Relaxed structures from a DFT study of C on As's site next to Se on As's site in GaAs (F-43m)

They can include metastable forms and reference structures, such as a clean host or a free molecule. Learned potentials proposed many of the starting structures, and made any amorphous part.

A periodic cell (As126CGa128Se), relaxed in HSE06:
256
Lattice="-11.3671 11.3671 11.3671 11.3671 -11.3671 11.3671 11.3671 11.3671 -11.3671" pbc="T T T"
Ga 11.37 8.526 -8.526
Ga 8.526 11.37 -8.526
As 12.79 7.105 -7.104
As 9.941 9.942 -7.105
As 7.105 12.79 -7.104
Ga 11.372 5.685 -5.68
Ga 8.522 8.522 -5.677
Ga 5.685 11.372 -5.68
Ga 5.709 5.71 -5.65
As 12.791 4.271 -4.253
As 9.946 7.102 -4.26
As 7.102 9.946 -4.26
As 4.27 12.791 -4.253
Ga 11.366 2.843 -2.843
Ga 17.053 2.844 -2.842
Ga 8.518 5.683 -2.845
Ga 14.207 5.701 -2.823
Ga 5.683 8.519 -2.845
Ga 11.367 8.529 -2.832
Ga 2.843 11.367 -2.843
Ga 8.528 11.367 -2.832
Ga 5.701 14.208 -2.823
Ga 2.843 17.053 -2.842
As 12.787 1.42 -1.421
As 4.252 4.253 -1.424
As 9.941 4.263 -1.425
As 15.63 4.266 -1.418
As 7.1 7.1 -1.422
As 12.791 7.132 -1.392
As 4.262 9.941 -1.425
As 9.948 9.949 -1.413
As 1.42 12.787 -1.421
As 7.131 12.792 -1.392
As 4.265 15.63 -1.418
Ga 11.362 0 -0.002
Ga 2.829 2.829 -0.003
Ga 8.506 2.841 -0.016
Ga 14.207 2.845 0
Ga 5.678 5.678 -0.004
Ga 11.363 5.69 0.001
Ga 2.84 8.506 -0.016
Ga 8.525 8.525 0.001
Ga 5.69 11.363 0.001
Ga 11.361 11.361 0.031
Ga 2.845 14.207 0
As 12.786 -1.422 1.422
As 4.261 1.419 1.42
As 9.935 1.422 1.411
As 15.637 1.421 1.412
As 1.418 4.261 1.42
As 7.101 4.263 1.419
As 12.785 4.265 1.421
As 4.263 7.101 1.419
As 9.946 7.109 1.423
As 1.422 9.935 1.411
As 7.108 9.947 1.423
As -1.422 12.787 1.422
As 4.264 12.785 1.421
As 1.421 15.637 1.412
Ga 17.047 -2.827 2.838
Ga 2.844 -0.005 2.843
Ga 8.524 -0.003 2.839
Ga 14.208 0.007 2.835
Ga -0.006 2.845 2.843
Ga 5.682 2.841 2.841
Ga 11.36 2.843 2.837
Ga 17.049 2.845 2.841
Ga 2.841 5.682 2.841
Ga 8.525 5.689 2.841
Ga 14.199 5.691 2.85
Ga -0.004 8.525 2.839
Ga 5.688 8.526 2.841
Ga 11.361 8.549 2.837
Ga 2.843 11.36 2.837
Ga 8.548 11.362 2.837
Ga 0.006 14.208 2.835
Ga 5.691 14.2 2.85
Ga -2.827 17.048 2.838
Ga 2.844 17.049 2.841
As 12.783 -4.279 4.278
As 4.27 -1.43 4.261
As 9.946 -1.426 4.264
As 15.628 -1.414 4.262
As 1.421 1.421 4.263
As 7.104 1.419 4.262
As 12.785 1.423 4.263
As -1.431 4.271 4.261
As 4.27 4.27 4.264
As 9.945 4.264 4.262
As 15.628 4.265 4.264
As 1.418 7.104 4.262
As 7.129 7.129 4.266
As 12.785 7.119 4.263
As -1.426 9.946 4.264
As 4.264 9.945 4.262
As 10.011 10.012 4.271
As -4.279 12.783 4.278
As 1.422 12.785 4.263
As 7.119 12.786 4.263
As -1.414 15.628 4.262
As 4.264 15.628 4.264
Ga 5.686 -5.684 5.687
Ga 2.843 -2.84 5.688
Ga 8.522 -2.849 5.685
Ga 14.201 -2.835 5.673
Ga -0.001 -0.001 5.687
Ga 5.682 -0.002 5.685
Ga 11.361 0.001 5.685
Ga -2.841 2.844 5.687
Ga 2.845 2.845 5.684
Ga 8.525 2.842 5.683
Ga 14.211 2.843 5.688
Ga -5.685 5.687 5.687
Ga -0.002 5.682 5.685
Ga 5.698 5.699 5.68
Ga 11.372 5.69 5.676
Ga -2.849 8.523 5.685
Ga 2.842 8.525 5.683
Ga 8.571 8.572 5.674
Ga 0.001 11.361 5.685
Ga 5.69 11.373 5.676
Ga -2.835 14.202 5.673
Ga 2.843 14.212 5.688
As 4.263 -4.259 7.11
As 9.945 -4.269 7.103
As 15.607 -4.272 7.097
As 1.421 -1.42 7.109
As 7.1 -1.423 7.108
As 12.784 -1.422 7.105
As -1.42 1.421 7.109
As 4.261 1.42 7.106
As 9.935 1.418 7.113
As -4.259 4.264 7.11
As 1.419 4.261 7.106
As 7.106 4.265 7.104
As 12.786 4.264 7.105
As -1.424 7.101 7.108
As 4.264 7.106 7.104
As 9.952 7.114 7.096
As -4.27 9.945 7.103
As 1.418 9.936 7.113
As 7.113 9.953 7.096
As -1.422 12.785 7.105
As 4.264 12.786 7.105
As -4.272 15.608 7.097
Ga 8.519 -5.684 8.527
Ga 14.198 -5.742 8.487
Ga 5.676 -2.834 8.538
Ga 11.363 -2.849 8.523
Ga 2.834 0.008 8.536
Ga 8.509 -0.001 8.54
Ga 0.008 2.835 8.536
Ga 5.683 2.841 8.526
Ga 11.365 2.841 8.524
Ga -2.834 5.677 8.538
Ga 2.84 5.684 8.525
Ga 8.531 5.691 8.516
Ga -5.685 8.519 8.527
Ga -0.002 8.509 8.54
Ga 5.69 8.531 8.516
Ga 11.375 8.57 8.478
Ga -2.85 11.363 8.523
Ga 2.841 11.366 8.524
Ga 8.569 11.375 8.478
Ga -5.742 14.199 8.487
As 9.947 -7.107 9.939
As 12.79 -4.292 9.918
As 9.942 -1.425 9.948
As 4.259 4.259 9.945
As 9.943 4.266 9.944
As 7.108 7.109 9.94
As 12.784 7.129 9.919
As -7.108 9.947 9.939
As -1.425 9.942 9.948
As 4.265 9.944 9.944
As 9.952 9.953 9.934
As -4.292 12.79 9.918
As 7.128 12.785 9.919
As 7.099 -4.26 9.95
As 4.252 -1.41 9.963
As 1.419 1.419 9.966
As 7.076 1.416 9.973
As -1.411 4.253 9.963
As -4.261 7.1 9.95
As 1.416 7.076 9.973
Ga 5.683 5.683 11.348
Ga 11.372 5.697 11.35
Ga 5.696 11.372 11.35
Ga 8.524 -8.525 11.361
Ga 5.675 -5.675 11.374
Ga 11.363 -5.688 11.361
Ga 2.829 -2.792 11.421
Ga 8.515 -2.838 11.372
Ga 5.636 0.01 11.419
Ga 11.366 -0.004 11.365
Ga -2.792 2.83 11.421
Ga 2.848 2.848 11.384
Ga 8.524 2.836 11.363
Ga 0.01 5.637 11.419
Ga -5.675 5.676 11.374
Ga -8.525 8.525 11.361
Ga -2.838 8.515 11.372
Ga 2.836 8.525 11.363
Ga 8.531 8.531 11.356
Ga -5.688 11.364 11.361
As 9.946 -9.946 12.785
As 7.101 -7.102 12.786
As 4.252 -4.254 12.796
As 9.942 -4.262 12.785
As 7.09 -1.416 12.798
As -4.254 4.253 12.796
As 7.104 4.275 12.784
As -7.102 7.102 12.785
As -1.416 7.091 12.798
As 4.274 7.105 12.784
As 9.949 7.109 12.781
As -9.946 9.946 12.785
As -4.262 9.942 12.785
As 7.108 9.949 12.781
As 1.431 -1.348 12.864
As -1.349 1.432 12.864
As 4.17 1.404 12.867
As 1.404 4.17 12.867
Ga 5.711 2.793 14.149
Ga 2.793 5.711 14.149
Ga 8.508 -5.669 14.21
Ga 5.632 -2.798 14.22
Ga 8.518 0.002 14.21
Ga -2.799 5.632 14.22
Ga -5.67 8.508 14.21
Ga 0.002 8.518 14.21
Ga 2.593 0.221 14.46
Ga 0.221 2.594 14.46
As 7.077 -4.239 15.626
As 4.183 -1.357 15.616
C 1.407 1.408 15.633
As -1.358 4.184 15.616
Se 4.21 4.21 15.635
As -4.239 7.077 15.626
As 7.097 7.098 15.612
Ga 0.214 0.215 16.817
Ga 2.517 2.518 16.904
Ga 2.842 -2.822 17.059
Ga 5.649 -0.025 17.052
Ga -2.823 2.843 17.059
Ga -0.025 5.649 17.052
As 1.401 -1.355 18.398
As -1.356 1.402 18.398
As 4.195 1.424 18.401
As 1.424 4.196 18.401
As 4.259 -4.261 18.47
As -4.261 4.26 18.47
Ga 2.833 -0.016 19.869
Ga -0.016 2.834 19.869
As 1.418 1.418 21.297
Ga 0.003 0.004 22.727

A periodic cell (As126CGa128Se), relaxed in DD-r2SCAN (8.6% exact exchange):
256
Lattice="-11.3151 11.3151 11.3151 11.3151 -11.3151 11.3151 11.3151 11.3151 -11.3151" pbc="T T T"
Ga 11.318 8.487 -8.487
Ga 8.487 11.318 -8.487
As 12.731 7.073 -7.072
As 9.896 9.897 -7.072
As 7.072 12.732 -7.072
Ga 11.32 5.659 -5.654
Ga 8.483 8.484 -5.651
Ga 5.659 11.321 -5.654
Ga 5.685 5.686 -5.622
As 12.732 4.251 -4.233
As 9.9 7.07 -4.241
As 7.07 9.901 -4.241
As 4.251 12.733 -4.233
Ga 11.314 2.83 -2.83
Ga 16.974 2.831 -2.829
Ga 8.48 5.658 -2.831
Ga 14.142 5.675 -2.811
Ga 5.657 8.48 -2.831
Ga 11.315 8.49 -2.819
Ga 2.83 11.315 -2.83
Ga 8.489 11.316 -2.819
Ga 5.674 14.143 -2.811
Ga 2.83 16.975 -2.829
As 12.728 1.414 -1.414
As 4.233 4.233 -1.418
As 9.895 4.243 -1.419
As 15.558 4.246 -1.412
As 7.068 7.068 -1.416
As 12.732 7.099 -1.386
As 4.243 9.896 -1.419
As 9.903 9.903 -1.407
As 1.413 12.728 -1.414
As 7.098 12.733 -1.386
As 4.246 15.559 -1.412
Ga 11.31 0 -0.002
Ga 2.816 2.817 -0.003
Ga 8.467 2.828 -0.016
Ga 14.142 2.832 0
Ga 5.652 5.653 -0.004
Ga 11.311 5.664 0.001
Ga 2.827 8.468 -0.016
Ga 8.486 8.486 0.001
Ga 5.664 11.312 0.001
Ga 11.309 11.31 0.03
Ga 2.832 14.142 0
As 12.728 -1.415 1.415
As 4.241 1.412 1.413
As 9.89 1.416 1.405
As 15.565 1.415 1.405
As 1.412 4.242 1.413
As 7.069 4.243 1.412
As 12.726 4.245 1.414
As 4.243 7.069 1.412
As 9.901 7.076 1.416
As 1.415 9.89 1.405
As 7.075 9.901 1.416
As -1.416 12.728 1.415
As 4.245 12.727 1.414
As 1.414 15.565 1.405
Ga 16.969 -2.814 2.825
Ga 2.831 -0.005 2.83
Ga 8.485 -0.003 2.826
Ga 14.143 0.007 2.822
Ga -0.006 2.832 2.83
Ga 5.656 2.828 2.828
Ga 11.308 2.83 2.823
Ga 16.971 2.832 2.828
Ga 2.827 5.656 2.828
Ga 8.486 5.663 2.827
Ga 14.134 5.665 2.836
Ga -0.004 8.486 2.826
Ga 5.662 8.487 2.827
Ga 11.309 8.509 2.824
Ga 2.83 11.309 2.823
Ga 8.508 11.31 2.824
Ga 0.006 14.143 2.822
Ga 5.664 14.135 2.836
Ga -2.814 16.97 2.825
Ga 2.831 16.971 2.828
As 4.251 -1.423 4.242
As 9.9 -1.419 4.244
As 15.556 -1.407 4.243
As 1.414 1.415 4.243
As 7.071 1.412 4.243
As 12.726 1.416 4.243
As 9.899 4.244 4.243
As 15.556 4.245 4.244
As -1.424 4.251 4.242
As 4.25 4.251 4.244
As 1.412 7.072 4.243
As 7.096 7.097 4.246
As 12.727 7.086 4.243
As -1.419 9.901 4.244
As 4.244 9.9 4.243
As 1.416 12.727 4.243
As 7.085 12.727 4.243
As -1.408 15.557 4.243
As 4.244 15.557 4.244
As 12.724 -4.258 4.258
As 9.964 9.965 4.251
As -4.259 12.725 4.258
Ga 14.136 -2.822 5.647
Ga 8.531 8.532 5.648
Ga -2.822 14.137 5.647
Ga 5.66 -5.658 5.661
Ga 2.83 -2.827 5.661
Ga 8.483 -2.835 5.659
Ga -0.001 -0.001 5.661
Ga 5.656 -0.002 5.658
Ga 11.309 0.001 5.659
Ga -2.828 2.831 5.661
Ga 2.832 2.832 5.657
Ga 8.486 2.829 5.656
Ga 14.146 2.83 5.661
Ga -5.659 5.661 5.661
Ga -0.002 5.657 5.658
Ga 5.672 5.673 5.654
Ga 11.32 5.664 5.65
Ga -2.836 8.484 5.659
Ga 2.828 8.486 5.656
Ga 0.001 11.309 5.659
Ga 5.663 11.321 5.65
Ga 2.83 14.147 5.661
As 15.536 -4.251 7.065
As 4.244 -4.239 7.078
As 9.899 -4.249 7.07
As 1.414 -1.413 7.076
As 7.068 -1.417 7.076
As 12.726 -1.415 7.072
As -1.414 1.415 7.076
As 4.241 1.413 7.073
As 9.89 1.412 7.08
As -4.24 4.244 7.078
As 1.413 4.242 7.073
As 7.073 4.245 7.072
As 12.727 4.244 7.072
As -1.417 7.068 7.075
As 4.245 7.074 7.072
As 9.907 7.081 7.064
As -4.25 9.9 7.07
As 1.411 9.891 7.08
As 7.081 9.907 7.064
As -1.416 12.726 7.072
As 4.244 12.728 7.072
As -4.252 15.537 7.065
Ga 14.133 -5.715 8.448
Ga 11.323 8.53 8.439
Ga 8.53 11.323 8.439
Ga -5.715 14.134 8.448
Ga 8.48 -5.658 8.488
Ga 5.65 -2.821 8.499
Ga 11.311 -2.836 8.484
Ga 2.822 0.008 8.496
Ga 8.47 -0.001 8.501
Ga 0.007 2.822 8.496
Ga 5.657 2.828 8.486
Ga 11.313 2.828 8.485
Ga -2.822 5.651 8.499
Ga 2.827 5.658 8.486
Ga 8.492 5.665 8.477
Ga -5.659 8.481 8.488
Ga -0.002 8.471 8.501
Ga 5.664 8.492 8.477
Ga -2.837 11.311 8.484
Ga 2.828 11.314 8.485
As 9.901 -7.075 9.893
As 12.731 -4.271 9.872
As 7.067 -4.241 9.904
As 4.233 -1.404 9.917
As 9.896 -1.418 9.902
As 1.412 1.413 9.919
As 7.044 1.41 9.926
As -1.405 4.233 9.917
As 4.239 4.24 9.899
As 9.898 4.246 9.899
As 1.409 7.044 9.926
As -4.241 7.068 9.904
As 7.075 7.076 9.895
As 12.726 7.096 9.874
As -7.075 9.902 9.893
As -1.419 9.897 9.902
As 4.246 9.898 9.899
As 9.906 9.907 9.889
As -4.272 12.732 9.872
As 7.095 12.726 9.874
Ga 8.485 -8.486 11.309
Ga 11.311 -5.662 11.31
Ga 5.649 -5.649 11.321
Ga 8.476 -2.825 11.32
Ga 11.314 -0.004 11.313
Ga 2.834 2.835 11.331
Ga 8.485 2.823 11.311
Ga -5.65 5.65 11.321
Ga 5.657 5.657 11.296
Ga 11.32 5.671 11.298
Ga -8.486 8.486 11.309
Ga -2.826 8.477 11.32
Ga 2.823 8.486 11.311
Ga 8.492 8.492 11.304
Ga -5.662 11.312 11.31
Ga 5.67 11.32 11.298
Ga 2.816 -2.779 11.368
Ga 5.611 0.01 11.365
Ga -2.78 2.817 11.368
Ga 0.009 5.612 11.365
As 9.9 -9.9 12.727
As 7.069 -7.069 12.727
As 4.233 -4.234 12.737
As 9.896 -4.242 12.727
As 7.058 -1.409 12.739
As -4.235 4.234 12.737
As 7.072 4.255 12.726
As -7.07 7.069 12.727
As -1.41 7.059 12.739
As 4.255 7.073 12.726
As 9.903 7.076 12.723
As -9.901 9.901 12.727
As -4.243 9.897 12.727
As 7.076 9.904 12.723
As 1.424 -1.343 12.804
As -1.344 1.425 12.804
As 4.152 1.398 12.806
As 1.397 4.153 12.806
Ga 8.469 -5.643 14.145
Ga 8.479 0.002 14.145
Ga 5.686 2.779 14.083
Ga 2.778 5.687 14.083
Ga -5.644 8.47 14.145
Ga 0.001 8.48 14.145
Ga 5.607 -2.786 14.155
Ga -2.787 5.607 14.155
Ga 2.584 0.218 14.391
Ga 0.217 2.585 14.391
As 4.165 -1.352 15.545
As -1.353 4.166 15.545
As 7.065 7.066 15.541
As 7.045 -4.22 15.555
C 1.401 1.402 15.561
Se 4.19 4.191 15.564
As -4.22 7.045 15.555
Ga 0.212 0.212 16.743
Ga 2.509 2.509 16.827
Ga 2.829 -2.81 16.981
Ga 5.624 -0.024 16.974
Ga -2.811 2.83 16.981
Ga -0.025 5.624 16.974
As 1.396 -1.35 18.315
As -1.35 1.397 18.315
As 4.177 1.418 18.318
As 1.417 4.178 18.318
As 4.24 -4.241 18.386
As -4.242 4.241 18.386
Ga 2.82 -0.015 19.779
Ga -0.016 2.821 19.779
As 1.411 1.412 21.2
Ga 0.003 0.004 22.623

A periodic cell (As126CGa128Se), relaxed in r2SCAN:
256
Lattice="-11.3357 11.3357 11.3357 11.3357 -11.3357 11.3357 11.3357 11.3357 -11.3357" pbc="T T T"
Ga 11.338 8.503 -8.502
Ga 8.502 11.339 -8.502
As 12.755 7.086 -7.084
As 9.914 9.915 -7.085
As 7.085 12.755 -7.084
Ga 11.341 5.67 -5.664
Ga 8.498 8.499 -5.661
Ga 5.669 11.341 -5.664
Ga 5.695 5.696 -5.631
As 12.756 4.259 -4.241
As 9.918 7.083 -4.248
As 7.082 9.919 -4.248
As 4.258 12.756 -4.241
Ga 11.335 2.835 -2.835
Ga 17.005 2.836 -2.834
Ga 8.495 5.668 -2.836
Ga 14.168 5.685 -2.816
Ga 5.668 8.496 -2.836
Ga 11.336 8.505 -2.824
Ga 2.835 11.335 -2.835
Ga 8.505 11.336 -2.824
Ga 5.685 14.169 -2.816
Ga 2.835 17.006 -2.834
As 12.751 1.417 -1.417
As 4.24 4.241 -1.42
As 9.913 4.251 -1.421
As 15.586 4.254 -1.414
As 7.081 7.081 -1.418
As 12.756 7.112 -1.389
As 4.25 9.914 -1.421
As 9.921 9.921 -1.41
As 1.416 12.752 -1.417
As 7.111 12.756 -1.389
As 4.253 15.587 -1.414
Ga 11.331 0 -0.002
Ga 2.821 2.822 -0.003
Ga 8.482 2.833 -0.016
Ga 14.167 2.837 0
Ga 5.662 5.663 -0.004
Ga 11.332 5.675 0.001
Ga 2.832 8.483 -0.016
Ga 8.501 8.502 0.001
Ga 5.674 11.332 0.001
Ga 11.33 11.33 0.03
Ga 2.837 14.168 0
As 12.751 -1.418 1.417
As 4.249 1.415 1.416
As 9.907 1.418 1.407
As 15.593 1.418 1.408
As 1.414 4.25 1.416
As 7.081 4.251 1.415
As 12.749 4.253 1.417
As 4.251 7.082 1.415
As 9.919 7.089 1.419
As 1.418 9.908 1.407
As 7.088 9.919 1.419
As 4.252 12.75 1.417
As -1.418 12.751 1.417
As 1.417 15.594 1.408
Ga 17 -2.819 2.83
Ga 2.836 -0.005 2.835
Ga 8.5 -0.003 2.831
Ga 14.168 0.007 2.827
Ga -0.006 2.837 2.835
Ga 5.666 2.833 2.833
Ga 11.329 2.836 2.829
Ga 17.002 2.837 2.833
Ga 2.832 5.666 2.833
Ga 8.502 5.673 2.833
Ga 14.16 5.675 2.842
Ga -0.004 8.501 2.831
Ga 5.672 8.502 2.833
Ga 11.33 8.524 2.829
Ga 2.835 11.329 2.829
Ga 8.524 11.33 2.829
Ga 0.006 14.169 2.827
Ga 5.675 14.161 2.842
Ga -2.819 17.001 2.83
Ga 2.837 17.002 2.833
As 4.258 -1.426 4.249
As -1.427 4.259 4.249
As 12.747 -4.266 4.266
As 9.918 -1.421 4.252
As 15.585 -1.409 4.25
As 1.417 1.417 4.251
As 7.084 1.415 4.25
As 12.749 1.419 4.251
As 4.258 4.259 4.252
As 9.917 4.252 4.25
As 15.585 4.253 4.252
As 1.414 7.085 4.25
As 7.109 7.11 4.254
As 12.75 7.099 4.251
As -1.422 9.919 4.252
As 4.252 9.918 4.25
As 9.983 9.984 4.259
As -4.266 12.747 4.266
As 1.418 12.75 4.251
As 7.099 12.75 4.251
As -1.41 15.585 4.25
As 4.252 15.585 4.252
Ga 5.67 -5.668 5.671
Ga 2.835 -2.832 5.672
Ga 8.499 -2.841 5.669
Ga 14.162 -2.827 5.657
Ga -0.001 -0.001 5.671
Ga 5.666 -0.002 5.669
Ga 11.329 0.001 5.67
Ga -2.833 2.836 5.672
Ga 2.837 2.838 5.668
Ga 8.501 2.834 5.667
Ga 14.172 2.835 5.672
Ga -5.669 5.671 5.671
Ga -0.003 5.667 5.669
Ga 5.682 5.683 5.665
Ga 11.341 5.674 5.661
Ga -2.841 8.499 5.669
Ga 2.834 8.502 5.667
Ga 8.547 8.548 5.658
Ga 0.001 11.33 5.67
Ga 5.674 11.341 5.661
Ga -2.827 14.163 5.657
Ga 2.835 14.172 5.672
As 9.917 -4.257 7.083
As 15.564 -4.259 7.078
As 4.251 -4.247 7.091
As 1.417 -1.416 7.089
As 7.081 -1.419 7.088
As 12.749 -1.417 7.085
As -1.416 1.417 7.089
As 4.249 1.416 7.086
As 9.908 1.415 7.093
As 1.415 4.249 7.086
As -4.248 4.252 7.09
As 7.086 4.253 7.084
As 12.751 4.252 7.085
As -1.42 7.081 7.088
As 4.252 7.087 7.084
As 9.925 7.094 7.077
As -4.258 9.918 7.083
As 1.414 9.909 7.093
As 7.093 9.925 7.077
As -1.418 12.75 7.085
As 4.252 12.751 7.085
As -4.259 15.565 7.078
Ga 8.495 -5.669 8.503
Ga 14.159 -5.725 8.464
Ga 5.661 -2.826 8.514
Ga 11.332 -2.841 8.499
Ga 2.827 0.008 8.512
Ga 8.486 -0.001 8.516
Ga 0.007 2.827 8.512
Ga 5.668 2.833 8.502
Ga 11.334 2.833 8.501
Ga -2.827 5.661 8.514
Ga 2.832 5.668 8.502
Ga 8.507 5.675 8.493
Ga -5.669 8.496 8.503
Ga -0.002 8.486 8.516
Ga 5.674 8.508 8.493
Ga 11.343 8.546 8.455
Ga -2.842 11.332 8.499
Ga 2.833 11.335 8.501
Ga 8.545 11.344 8.455
Ga -5.726 14.159 8.464
As 9.919 -7.088 9.911
As 12.754 -4.279 9.89
As 7.08 -4.249 9.922
As 4.24 -1.407 9.935
As 9.915 -1.421 9.92
As 1.415 1.416 9.938
As 7.056 1.413 9.944
As -1.407 4.241 9.935
As 4.247 4.247 9.917
As 9.916 4.254 9.917
As -4.249 7.08 9.922
As 1.412 7.057 9.944
As 7.088 7.089 9.913
As 12.749 7.109 9.892
As -7.088 9.92 9.911
As -1.421 9.915 9.92
As 4.253 9.916 9.917
As 9.924 9.925 9.907
As 7.108 12.75 9.892
As -4.28 12.755 9.89
Ga 8.501 -8.501 11.33
Ga 5.66 -5.659 11.342
Ga 11.332 -5.672 11.33
Ga 8.492 -2.83 11.34
Ga 11.335 -0.004 11.334
Ga 8.501 2.828 11.331
Ga -5.66 5.661 11.342
Ga 5.667 5.668 11.317
Ga 11.34 5.681 11.318
Ga -8.502 8.501 11.33
Ga -2.831 8.492 11.34
Ga 2.828 8.502 11.331
Ga 8.507 8.508 11.325
Ga -5.673 11.332 11.33
Ga 5.68 11.341 11.318
Ga 2.822 -2.785 11.389
Ga 5.621 0.01 11.386
Ga -2.785 2.822 11.389
Ga 2.84 2.84 11.352
Ga 0.009 5.622 11.386
As 9.918 -9.918 12.75
As 9.914 -4.25 12.75
As 7.085 4.263 12.749
As 4.262 7.086 12.749
As 9.921 7.089 12.746
As -9.919 9.919 12.75
As -4.251 9.915 12.75
As 7.089 9.922 12.746
As 7.082 -7.082 12.75
As 4.241 -4.242 12.761
As 7.071 -1.412 12.762
As 1.427 -1.345 12.827
As -1.346 1.427 12.827
As 4.159 1.4 12.829
As -4.243 4.241 12.761
As 1.399 4.16 12.829
As -7.083 7.082 12.75
As -1.413 7.071 12.762
Ga 5.697 2.783 14.109
Ga 2.783 5.697 14.109
Ga 8.485 -5.654 14.17
Ga 5.617 -2.791 14.181
Ga 8.495 0.002 14.17
Ga -2.792 5.617 14.181
Ga -5.654 8.485 14.17
Ga 0.001 8.495 14.17
Ga 2.589 0.219 14.417
Ga 0.218 2.589 14.417
As 7.057 -4.227 15.583
As 4.172 -1.354 15.573
C 1.403 1.404 15.589
As -1.355 4.173 15.573
Se 4.197 4.198 15.592
As -4.228 7.058 15.583
As 7.078 7.079 15.569
Ga 0.212 0.213 16.773
Ga 2.513 2.514 16.856
Ga 2.834 -2.815 17.012
Ga 5.634 -0.024 17.005
Ga -2.816 2.835 17.012
Ga -0.025 5.634 17.005
As 1.398 -1.352 18.348
As -1.353 1.399 18.348
As 4.248 -4.249 18.419
As 4.184 1.42 18.351
As -4.25 4.248 18.419
As 1.42 4.185 18.351
Ga 2.826 -0.015 19.814
Ga -0.016 2.826 19.814
As 1.414 1.414 21.238
Ga 0.003 0.004 22.664
